Formula	Space group	System	Method	Remark	Work function [eV]
Rh5Al	-	(101) film, about 11 Å thick ({331} on the underlying cubic axes), with Co for the outermost Rh	HSEsol	doubtful	4.4
Pd2NiAu	R-3m	(10-10) facet, 4.0 Å film	GGA-PBEsol	-	5.1
TaMo	-	(001) surface slab, about 11 Å thick ({110} on the underlying cubic axes), with Nb for the outermost Ta	HSE	-	4.7
Ti8Ir2Ga	C2/m	(001) facet, 11.9 Å film	r²SCAN	-	3.5
CaYPt4Sn2	P-6m2	(11-20) surface, 11.3 Å film	GGA-PBEsol	-	4.0
NiAu	-	(001) film, about 14 Å thick, with Pd for the outermost Au	optB86b-vdW	-	5.1
ScZr3Cu4	P4/mmm	(110) facet, 11.3 Å film	r2SCAN+SOC	-	3.7
MgFe4Rh5	P4/mmm	(110) facet, 4.2 Å film	HSE03	-	4.4